[AMSET in r2SCAN with spin-orbit coupling] orthorhombic copper zinc gallium sulfide CuZnGaS3 (C222_1), temperature: 300, carriers: electrons, doping: 19: electron mobility at 300 K (AMSET) = 410 cm²/(V s), thermoelectric power from AMSET for 10¹⁹ electrons/cm³ at 300 K = -122 μV/K, n-type PF_max at 300 K calculated with AMSET = 6.1 μW/(cm K²)